Calculated properties

[DFT (PBE)] zinc-blende AlP (space group F-43m), (110) surface, 7.8 Å film: ionization potential = 5.77 eV